Calculated properties

Calculations on AgCoF3 [Pm-3m] with r2SCAN+U fit to orders yield a magnon bandwidth by the fit to orders of 37 meV, a Curie-Weiss temperature by the fit to orders of -233 K, a magnon speed by the fit to orders of 13.1 km/s and a mean-field Néel temperature by the fit to orders of 217 K. Calculations on cubic perovskite KMnCl3 with r2SCAN+U+rVV10 fit to orders yield a magnon bandwidth by the fit to orders of 18 meV, a Curie-Weiss temperature by the fit to orders of -217 K and a magnon speed by the fit to orders of 7.9 km/s. Experimentally, KMnCl3 (β) has a Curie-Weiss temperature of 1.5 K (fit above 24.3 K).